{"compound": "cubic rocksalt (B1) GaN with 16.7% indium substitution on the cation sublattice", "system": "zero stress, one Ga40In8N48 special quasirandom structure (SQS)", "method": "r2SCAN+rVV10", "volume per cation site [Å³]": 19.82}